Computed values

## TaW₆ (No. 139)
DFT-PBEsol results
N(E) within ~0.4 eV of E_F: 0.397 states/eV per atom

## TaCo (No. 63)
r²SCAN+rVV10 results
N(E) within ~0.4 eV of E_F: 1.026 states/eV per atom

## Pt₂NiCu₂Al₇ (No. 8), Au_Cu (next to 8 Al), dopant: Au, 25%
DFT (LDA) results
N(E) within ~0.4 eV of E_F: 0.413 states/eV per atom

## Sr6Ga5N (R-3c), neutral Sr vacancy, 24-atom cell
BEEF-vdW results
N(E) within ~0.4 eV of E_F: 0.372 states/eV per atom

## Fe₃W (No. 221)
WC results
N(E) within ~0.4 eV of E_F: 1.080 states/eV per atom
spin polarization P close to the Fermi level: -31.72 %
largest local spin magnetic moment μ_spin: 0.651 μ_B

## Ca₂Pt₄Zn₃Sn (No. 115), V_Ca (q = 0), 30-site supercell
DFT-PBEsol results
N(E) within ~0.4 eV of E_F: 0.359 states/eV per atom

## Fe₂Al (No. 141)
r²SCAN+rVV10 results
N(E) within ~0.4 eV of E_F: 0.540 states/eV per atom
spin polarization P close to the Fermi level: -40.19 %
largest local spin magnetic moment μ_spin: 2.728 μ_B

## NbMoCu2Al8 (P312), neutral Cu vacancy (next to 9 Al and 3 Mo), 36-atom cell
v2-sregTM results
N(E) within ~0.4 eV of E_F: 0.564 states/eV per atom

## NbW₃Se₄Te₄ (No. 156)
HISS results
remark: doubtful
N(E) within ~0.4 eV of E_F: 0.195 states/eV per atom

## CdCu5As2S6Se2 (Pm), far pair
DFT-r2SCAN results
N(E) within ~0.4 eV of E_F: 0.286 states/eV per atom
defect–defect interaction energy (negative if attractive): -0.151 eV

## LaPd₇ (No. 225), V_La (q = 0), 32-site supercell
optB88-vdW results
remark: doubtful
N(E) within ~0.4 eV of E_F: 1.203 states/eV per atom

## TiAg₃Zn₁₂ (No. 123), V_Zn (q = 0) (site 1 of 5), 32-site supercell
r²SCAN+SOC results
N(E) within ~0.4 eV of E_F: 0.326 states/eV per atom

## ZrFe6P4 (P-6m2), neutral Fe-on-P antisite (9-fold site), 33-atom cell
HISS results
N(E) within ~0.4 eV of E_F: 0.202 states/eV per atom

## Mo₃Al₈ (No. 12), vanadium substituting for Mo (11-fold site), 1-in-9 replacement
DFT-r2SCAN results
N(E) within ~0.4 eV of E_F: 0.258 states/eV per atom

## CaZnSi (No. 194), V_Si (q = 0), 24-site supercell
DFT-PBEsol results
N(E) within ~0.4 eV of E_F: 0.373 states/eV per atom

## MgRh₂Al (No. 123), In_Mg, 1-in-8 replacement
DFT-HSE06 results
N(E) within ~0.4 eV of E_F: 0.224 states/eV per atom

## PdF3 (R-3c), neutral Pd vacancy, 32-atom cell
DFT-r2SCAN results
N(E) within ~0.4 eV of E_F: 0.743 states/eV per atom

## HfRu₂FeC (No. 10), Zr_Hf, 1-in-6 replacement
r²SCAN+SOC results
N(E) within ~0.4 eV of E_F: 0.432 states/eV per atom

## CaPd3Bi (Imma), neutral Pd-on-Bi antisite, 30-atom cell
optB88-vdW results
N(E) within ~0.4 eV of E_F: 0.532 states/eV per atom

## CaRhN (P42/mmc), Ga substituting for Rh, 1 in 8
r²SCAN+SOC results
N(E) within ~0.4 eV of E_F: 0.412 states/eV per atom

## Sc₄PdCu₂Ga (No. 166), V_Cu (q = 0), 32-site supercell
HISS results
N(E) within ~0.4 eV of E_F: 0.504 states/eV per atom

## Fe₃Co₄Pt (No. 139)
DFT-HSE06 results
N(E) within ~0.4 eV of E_F: 0.366 states/eV per atom
spin polarization P close to the Fermi level: -40.58 %
largest local spin magnetic moment μ_spin: 3.426 μ_B

## Sr₂Pt₄Al₃Si (No. 21)
DFT-PBEsol results
N(E) within ~0.4 eV of E_F: 0.504 states/eV per atom

## Pt4CuAgGa2 (Cmmm)
SG4 results
N(E) within ~0.4 eV of E_F: 0.266 states/eV per atom

## Nb2VW (P4/mmm), neutral V-on-Nb antisite, 32-atom cell
DFT-PBEsol results
remark: not the ground state; doubtful
N(E) within ~0.4 eV of E_F: 1.213 states/eV per atom

## Zr₄GaC₃ (No. 194), V_Zr (q = 0) (3-fold site), 48-site supercell
DFT-PBEsol results
N(E) within ~0.4 eV of E_F: 0.290 states/eV per atom

## VSe (No. 194)
DFT-PBEsol results
remark: not the ground state
N(E) within ~0.4 eV of E_F: 0.994 states/eV per atom
spin polarization P close to the Fermi level: 45.90 %
largest local spin magnetic moment μ_spin: 1.824 μ_B

## Zr8Ni15PdSb8 (P3m1)
TM results
N(E) within ~0.4 eV of E_F: 0.609 states/eV per atom

## SrPtAu₁₁ (No. 2), V_Au (q = 0) (site 2 of 7), 26-site supercell
vdW-DF-cx results
N(E) within ~0.4 eV of E_F: 0.325 states/eV per atom

## Ti4CSb2P (P-3m1), neutral C vacancy, 32-atom cell
DFT-r2SCAN results
N(E) within ~0.4 eV of E_F: 0.624 states/eV per atom

## TiPd₅Sb (No. 123), Cd_Sb, 1-in-4 replacement
DFT-HSE06 results
N(E) within ~0.4 eV of E_F: 0.297 states/eV per atom

## Pd₇SnP₂Te₂ (No. 139), S_P, dopant: S, 12.5%
DFT-r2SCAN results
N(E) within ~0.4 eV of E_F: 0.393 states/eV per atom